Computed values

Si dangling bond with C, C, N back bonds plus an extra Cl, near the interface of nitrided SiO2 and 4H-SiC(11-20), 0.7 Å on the 4H-SiC side of interface 2
functional: DFT-HSE06
remark: one site in one model; the site was built around H, so may be tight; a lower structure may be missing; not checked against measurements
passivation energy (negative if exothermic) relative to molecular Cl2, for E_F at the 4H-SiC mid-gap: -2.56 eV
defect passivation reaction energy from HCl evolving 1/2 H2, exothermic negative, E_F at midgap of 4H-SiC: -1.58 eV

α-cristobalite SiO2(101) with 4.9 single silanols per nm², Ta atom (in C6H18N3Ta; bonded to 3 N, and to O of the surface) of the adsorbed product of the step O-Ta(NMe2)4* + H → O-Ta(NMe2)3* + HNMe2 (earlier: Ta(NMe2)5 binds at O-H and loses NMe2 as HNMe2), coverage 0.61 per nm²
functional: HSE06 ΔSCF on r2SCAN+rVV10 geometries
remark: its lab check passed, but had no case like this; its calibration, in a metal, may not carry over; the product may have lower forms; about the mean of a spin-split line; less sure for a transition metal in a compound
Ta 4f7/2 binding energy (referenced to the vacuum level of the adsorbate-free surface, calibrated to one measured line): 29.57 eV

O vacancy with added N near the amorphous HfO2/amorphous In3GaZn2O8 interface, 0.0 angstroms inside the HfO2 (amorphous) from interface 2
functional: DFT-HSE06
remark: one site in one model; shallow levels aren't counted; a nearby site is lower; a lower state of another sort isn't counted; includes a wider rearrangement of the stack; a more oxidized form may be more stable
most stable defect charge state with the Fermi energy at the amorphous In3GaZn2O8 valence-band edge: 5 e

OH-terminated m-ZrO2(-111) (4.5 bridging OH nm⁻²), C atom (bonded to 2 H and 2 C) of intact adsorbed Si(nPr)(OMe)3, adsorbate coverage of 0.75 per nm²
functional: r2SCAN ΔSCF on r2SCAN+rVV10 geometries
remark: its lab check passed, but had no case like this; a bond of the surface opens
C 1s binding energy (referenced to the vacuum level of the adsorbate-free surface, calibrated to one measured line): 290.18 eV

the reaction PH* → H* + P* on Co/Si-terminated CoSi2(110)
functional: harmonic transition-state theory on RPBE//rev-vdW-DF2
log10 of the forward rate constant in s⁻¹ at 200 °C: 11.4
log10 of the forward rate constant in s⁻¹ at 300 °C: 11.8
log10 of the forward rate constant in s⁻¹ at 400 °C: 12.1
log10 k_b (s⁻¹ per site, unit coverages) at 300 °C: 7.9

the aqueous cleavage of the Si-N bond of Si(NH2)(OH)2-N(SiH3)2 (a cluster model of silicon nitride) by H2F3⁻, 3 further explicit waters, etchant at 1 mol/L, associative path
functional: LC-ωPBE-D3(BJ)/SMD//B3LYP-D4
remark: this method missed its lab check; probably overstates the barrier, as another protonated group would leave first; ωB97M-V's Si-N barriers are far below those from measured etch rates
activation free energy at 25 °C (largest rise from the reactants or any earlier minimum, on or off the pathway): 31.6 kJ/mol
log10 of the pseudo-first-order Eyring rate constant per bond in s⁻¹ at 25 °C and 1 mol/L etchant: 7.3

cubic Y2O3, point defect Cu_{Y}, Y sublattice position coordinated by 6 O atoms, mean separation 2.28 Å, total spin magnetization 1 μB (charge state +1), 2 μB (charge state 0), metastable state of the +1 defect
functional: DD-r2SCAN
remark: may be a broken-symmetry spin state; such values missed their lab check
Franck–Condon shift d_FC in charge state +1, from the geometry of charge state 0: 1.03 eV
Huang–Rhys S of the final charge state +1 after a vertical transition at the geometry of charge state 0: 29
effective mode energy in charge state +1, one-dimensional +1/0 configuration coordinate: 30 meV
Franck–Condon shift d_FC in charge state 0, from the geometry of charge state +1: 1.28 eV
Huang–Rhys S of the final charge state 0 after a vertical transition at the geometry of charge state +1: 34
effective mode energy in charge state 0, one-dimensional +1/0 configuration coordinate: 33 meV

the gas-phase protolysis Mo(N(CH3)2)4 + (CH3)2NNH2 → Mo(CH3N(CH3)NH)(N(CH3)2)3 + HN(CH3)2
functional: PBE0-D3(BJ)//ωB97X-D3(BJ)
remark: the same calculation in ωB97M-V missed its lab check on activation energies; part of the path wasn't followed, so the barrier may be higher
ΔH‡(298 K) relative to separated reactants on the singlet surface: 59.0 kJ/mol

hydrolytic cleavage of the aluminum–oxygen bond of the Al2O3 model compound AlCl2(H2O)-OAl(OH)2(H2O) by H3O⁺ in aqueous acid, hydrolytic pathway, 1 M etchant, 3 added explicit waters
functional: ωB97M-V/SMD//B3LYP-D4
remark: this method missed its lab check; includes the metal's uptake of water; the metal may hold too few waters; forms with a further bridge, which can be much lower, were left out
Gibbs free energy of association of the separated reactants into the reactant complex at 25 °C: -46.2 kJ/mol
ΔG‡ (Al–O cleavage, 25 °C, vs. separated reactants): -14.4 kJ/mol
product-complex free energy at 25 °C, referenced to the free reactants: -27.6 kJ/mol

gaseous TiCl3(Me-amd), name: trichloro(N,N'-dimethylacetamidinato)titanium
functional: ωB97M-V without VV10//ωB97X-D3(BJ)
total dipole moment: 6.86 D

amorphous In-Ga-Zn oxide (In:Ga:Zn = 1:4:1), In atom (with a share of the trapped electrons; neighbours O at 2.12, 2.14 and 2.15 Å; nearest metal Ga at 2.72 Å; 3.57 Å from the defect) at interstitial H (charge -1; as a hydroxyl; nearest metals Ga at 2.5 Å, Ga at 2.5 Å, Ga at 2.7 Å, Ga at 2.9 Å and Zn at 2.9 Å)
functional: DFT-r2SCAN
remark: a learned potential made the glass; metals trap two of the electrons, and in HSE06 such forms are almost never as stable as charge +1; includes a lasting rearrangement of the glass
s-electron gain inside the atomic sphere vs. the same atom with no defect: 0.24

Hf(CH3)2* decomposition to Hf(CH3)* and CH3* over the Si-terminated (210) facet of HfSi (lattice parameters ordered b < c < a)
functional: rev-vdW-DF2
remark: this method missed its lab check
transition-state energy relative to the adsorbed reactant: 1.38 eV